| Compound | Case | Theory | Remark | Initial-state part of the Br 3d5/2 XPS chemical shift relative to bromine bonded to one neighboring bromine in Br₂ vapor [eV] |
|---|---|---|---|---|
| β-Si3N4(0001) with 6.0 NH2 and 6.0 NH per nm² | Br atom (bonded to Br, and to N of the surface; accepting an H bond from N) of intact adsorbed Br2, coverage 0.67 per nm² | r2SCAN ΔSCF on r2SCAN+rVV10 geometries | not checked against measurements | -1.57 |